Calculated properties

single antimony atom substituted into the copper lattice 3.6 Å beneath the (100) face
functional: RPBE on rescaled rev-vdW-DF2 geometries
remark: the same calculation in rev-vdW-DF2 missed its lab check on pure metals
substitution energy (Sb taken from gaseous SbH3 minus 3/2 H2, Cu returned to solid Cu): -0.48 eV
segregation energy (from the like site 5.4 Å deep, negative if this site is favored): 0.03 eV

Nb in place of one Ru atom 4.3 Å below the Al-terminated RuAl(100) surface
functional: RPBE on rescaled rev-vdW-DF2 geometries
remark: the same calculation in rev-vdW-DF2 missed its lab check on pure metals
substitution energy (Nb taken from solid Nb, Ru returned to solid Ru): 0.47 eV